DFT results

HSE06 on r2SCAN geometries gives Sn on C's site at the 30° Shockley partial in C in Fd-3m (Burgers vector 1/6⟨112⟩, line along ⟨110⟩, glide plane (111), core structure: glide set, with its core atoms paired along the line, one defect per 10.1 Å of line) (remark: the same calculation in r2SCAN missed its lab check in Si) a binding energy to the dislocation (positive if they attract, Fermi level 0.07 eV above the valence band) of 3.55 eV and a binding energy to the dislocation (positive if they attract, Fermi level 5.13 eV above the valence band) of 5.17 eV.
rev-vdW-DF2//r2SCAN+rVV10 gives the reaction HfI3* + F* + HI(g) → HfI4* + HF(g) at the added Hf atom (originally bonded to 6 F) on HfF4(100) with one added HfF4 unit (1.52 nm² cell) (remark: not checked against measurements) a reaction energy of the ligand's uptake of 0.66 eV.
ωB97X-D3(BJ) gives gaseous MoO2H(iPr-amd) (name: (N,N'-diisopropylacetamidinato)hydridodioxomolybdenum) a zero-point energy of 7.109 eV.
ωB97M-V//ωB97X-D3(BJ) predicts that the gas-phase ligand exchange SiHF3 + AlH3 → SiH2F2 + AlH2F has a Eckart tunneling factor at the highest transition state (100 °C) of 1, a Eckart tunneling factor at the highest transition state (200 °C) of 1, a Eckart tunneling factor at the highest transition state (300 °C) of 1 and a Eckart tunneling factor at the highest transition state (400 °C) of 1.
B3LYP-D4/C-PCM predicts that the SiH(GeH₃)₂-GeH₃ cluster (model of SiGe) at the intermediate of its aqueous Si-Ge bond cleavage by water with help from NH₃ (3 further explicit waters, etchant at 1 mol/L, direct path with no adduct; at this point: with the bond broken and a new group on the center) has a Si-Ge distance (bond to the leaving group) of 4.324 Å, a Si-O distance (new bond) of 1.668 Å and an angle between the new bond and the bond to the leaving group of 42 degrees.
HSE predicts that W on Hf's site in HfZrO4 in Pc (polar orthorhombic phase, Hf and Zr in alternate (001) planes, charge 0, spin 1, about C1 symmetry, nucleus: W with 7 O at 2.03 to 2.26 Å, part of the defect and with the most spin) (remark: transition-metal guests' couplings missed their lab check; the orbital term is left out, and may be large; the isotropic part lacks core polarization; in a test radical the isotropic part was over 25% off the all-electron value) has an axial ¹⁸³W hyperfine coupling b (A∥ = a + 2b) of 9.07 MHz.
HSE06-D3(BJ)//r2SCAN+rVV10 gives the etch step CH2F2(g) → CH2F (on 1 Al and 1 O) + F (on 1 Al) (CH2F2 breaking its C-F bond) on amorphous Al₂O₃ with no adsorbates or capping groups (computational cell spanning 1.11 nm² in the surface plane) (remark: not checked against measurements; one patch of a glass that a learned potential made) an adsorption energy before reaction (negative if bound) of -0.68 eV and a reaction energy (from the separated reactants to the product) of -2.63 eV.
HSE predicts that Co at the In position (Co_{In}) in bixbyite In₂O₃ (charge -1, spin 3/2, on the In site with 6 O at a mean 2.19 Å, about C2 symmetry, nucleus: Co with 6 O at 2.09 to 2.24 Å, part of the defect and with the most spin) has a net spin on the atom (in its Voronoi cell) of 2.773 electrons, a net s spin on the atom (in its PAW sphere) of 0.009 electrons, a net p spin on the atom (in its PAW sphere) of 0.012 electrons and a net d spin on the atom (in its PAW sphere) of 2.731 electrons.
TASK gives a C vacancy near the interface of nitridated SiO₂ with the polar faces of 4H-SiC (3.2 Å into the 4H-SiC from interface 2, the C face, (000-1), of 4H-SiC against nitrided SiO2, at a site bonded to 4 Si) (remark: one site in one model; includes a wider rearrangement of the stack; the carrier is trapped on other atoms nearby; involves a charge that breaks a bond of the interface's own; not converged with the cell's size; the same calculation in HSE06 missed its lab check) an effective correlation energy U (charge +1) of 0.44 eV.
rev-vdW-DF2 gives an ordered monolayer of the thiol C11H24OS (R-SH → RS* + H*, R = 11-hydroxyundecyl, H* on a surface anion) on bare wurtzite ZnO(10-10) (3.98 molecules per nm², 2 per cell) (remark: this kind of calculation missed its lab check; such changes were mostly too negative) a change in work function on coating (the step in the vacuum level, with no band bending) of -0.95 eV.
DD-r2SCAN gives Ti at the Zr position (Ti_{Zr}) in baddeleyite (ZrO₂) (total magnetization (μB): 1 for q = +1, 0 for q = 0) (remark: the same atoms are lower as another defect) a mass-weighted displacement ΔQ between the charge states (+1/0) of 2.68 amu^½ Å and a largest displacement of an atom between the charge states (+1/0) of 0.25 Å.
r2SCAN+rVV10 predicts that the band of the symmetric C-H stretch of CH3 bonded to O (2 modes per cell) at the reacting site after the step N-H* + Si(nPr)(OMe)3 → N-Si(nPr)(OMe)2* + MeOH on β-Si₃N₄(0001) surface terminated with 6.0 NH₂ and 6.0 NH per nm² (cell covering 1.5 square nanometres) (remark: the product may have lower forms) has a mean length of the stretching bonds of 1.096 Å and a Cartesian force constant between the bond's two atoms (along the bond) of 28.9 eV/Å².
ωB97X-D3(BJ) predicts that an intermediate of the gas-phase silylation Cu(dmap)2 + SiH2Cl2 → Cu(SiHCl2)(dmap) + Hdmap (doublet, whose only reacting bonds are the old Cu-O and the new H-O; Hdmap: 1-dimethylamino-2-propanol, dmap: 1-dimethylamino-2-propoxide) has an entropy at 298 K and 1 bar relative to the separated reactants of -174.6 J/(mol K), a Cu-Cl distance (additional bond between the two reactants) of 2.69 Å, a Cu-Cl Mayer bond order (additional bond between the two reactants) of 0.26, a total Hirshfeld charge on the first reactant's atoms of 0.40 e and a net spin population on the first reactant's atoms of 1.00.
TASK gives interstitial H near the Ge(110)/GeO₂ interface (0.9 Å from interface 2 in a-GeO₂, bonded to 1 O for q = +1 and to 1 O for q = -1) (remark: one site in one model; includes a wider rearrangement of the stack; the H stays a proton, with its electrons on the stack's own atoms; the same calculation in HSE06 missed its lab check) a transition level above valence band of Ge (+1/-1) of 0.35 eV.
PBEsol ΔSCF on HSE06 geometries gives an N atom (bonded to 3 Ga at 1.90 to 1.92 Å and 1 Al at 2.06 Å; 3.3 Å from the defect's centre; 1.0 Å into the GaN from the interface at the N face (000-1) of GaN) at an N dangling bond (backed by three Ga) with S in place of the N (charge 0; 0.6 Å into the GaN from the interface at the N face (000-1) of GaN) in a stack of Al₂SiO₅ film on the GaN(0001) substrate (remark: atoms' shifts narrowly missed their lab check; one small model of the interface) a core-level N 1s binding-energy shift (relative to the mean line inside the GaN without the defect) of -0.61 eV, an initial-state part of the N 1s shift (relative to the mean line inside the GaN without the defect) of -0.81 eV and a final-state (screening) part of the N 1s shift (relative to the mean line inside the GaN without the defect) of 0.20 eV.
ωB97M-V/SMD//B3LYP-D4 with 12 explicit outer waters predicts that the inner-sphere complexation of [RuBr(H₂O)₅]²⁺ with Br⁻ in water to give [RuBr₂(H₂O)₄]⁺ and H₂O (remark: this method missed its lab check; the method's mean absolute error on like measurements is 2.5 log units) has a log10 of the binding constant at 25 °C of 0.3 and a standard Gibbs energy of reaction at 25 °C of -1.5 kJ/mol.